First-principles data

According to r²SCAN, ordered Mg0.5Zn0.5CuGe (P4/nmm) has a mass per unit volume of 6.43 g cm⁻³, an E_hull (compound itself excluded from the hull) of 57 meV atom⁻¹, an atomization energy per atom of 3.20 eV atom⁻¹ and a DOS at E_F of 0.25 per eV per atom.
According to r2SCAN+rVV10, BaBi (Cmmm) has a mass per unit volume of 7.59 g cm⁻³, an atomization energy per atom of 3.42 eV atom⁻¹ and a DOS at E_F of 0.536 per eV per atom.
According to r2SCAN+rVV10, ClO4Ta (P2_1) has a mass per unit volume of 6.09 g cm⁻³, an E_hull (compound itself excluded from the hull) of 314 meV atom⁻¹ and an atomization energy per atom of 5.07 eV atom⁻¹.
At the r2SCAN+rVV10 level, stumpflite (PtSb) shows a mass per unit volume of 12.74 g cm⁻³, an E_hull (compound itself excluded from the hull) of 12 meV atom⁻¹, an atomization energy per atom of 4.88 eV atom⁻¹ and a DOS at E_F of 0.44 per eV per atom.